Calculated properties

According to DFT-PBEsol, SrNiCuZn (R3m) has an electronic DOS in a window of about ±0.4 eV centered on the Fermi energy of 0.500 states/eV per atom.
In experiments on Mn4N (Pm-3m), the ordered moment is 0.9 μB (for Mn, face-centre Mn site, antiparallel to corner Mn). At the optB86b-vdW level, epsilon-tetramanganese nitride shows an electronic DOS in a window of about ±0.4 eV centered on the Fermi energy of 1.301 states/eV per atom, a spin polarisation near the Fermi level of 14.95 % and a maximum atom-resolved spin moment of 3.635 Bohr magnetons.
At the DFT-PBEsol level, V_Sc^{×} (next to 3 S and 2 Se) in Sc8Se3S4 (C2/m, No. 12) (30-atom host supercell) shows an electronic DOS in a window of about ±0.4 eV centered on the Fermi energy of 0.492 states/eV per atom.
At the DFT-PBEsol level, the (1 0 0) facet of Sr-Sc-Sn compound SrScSn (P4/nmm, No. 129) (4.8 Å slab) shows an electronic DOS in a window of about ±0.2 eV centered on the Fermi energy of 1.761 states/eV per atom.
According to hybrid DFT (HSE06), Ni_Pt^{×} (next to 12 Pt) in Pt-Ni compound Pt3Ni (P-6m2, No. 187) (36-atom host supercell, Pt-rich regime) (remark: doubtful: it includes the strain energy of another functional's geometry) has a formation energy E_f of 0.28 eV.
Experiment gives undoped Y3Al5O12 (garnet, Ia-3d) a band gap of 6.6 eV. According to DD-RSH-CAM, Sc_Y in YAG (YAG) (Ia-3d, No. 230) (1 out of 12) has a calculated width of the largest electronic gap close to E_F of 8.233 eV and a calculated energy separation between the highest filled and lowest empty states of 8.233 eV.
At the MACE-MPA-0 (machine-learned potential) level, the (111) surface of TaH2 (Fm-3m) (5.2 Å film) shows a surface energy per unit area of 1.09 J/m2.
At the DFT (r2SCAN) level, Co_i^{×} in Co2Al2Ge (cobalt aluminum germanide) (P-3m1, No. 164) (30-atom host supercell) shows a greatest distance moved by any host atom of 0.131 Å.
According to PET-OMat-S (machine-learned potential), the Ba-Sr-Au compound Ba2Sr6Au (Fm-3m, No. 225) has an atomic volume of 53.2 Å^3/atom.
At the DFT (r2SCAN) level, the (1 1 0) facet of Mo-Co-Ga compound MoCoGa (F-43m, No. 216) (9.8 Å slab) shows a WF of 4.49 eV.
According to DFT (r2SCAN), Bi substituting for Sn (site 2 of 2) in SnGe5 (P1) (1 in 6) has a lattice parameter along the a axis of 4.135 Å, a b lattice parameter of 8.296 Å, a lattice parameter c of 9.258 Å, a mean dopant-site bond length (CN = 4) of 2.738 Å and a ΔV/V (per-atom volumes) of 1.445 %.
At the DD-r²SCANH level, V_Rh^{×} in AgRhGeS4 (Imma, No. 74) (28-atom host supercell) (remark: doubtful: the moment doesn't fit the electron count, so bands are partly filled on this k-mesh) shows a calculated width of the largest electronic gap close to E_F of 0.704 eV, a calculated energy separation between the highest filled and lowest empty states of 0.000 eV, a net μ_spin per cell of 2 Bohr magnetons and a maximum atom-resolved spin moment of 0.218 Bohr magnetons.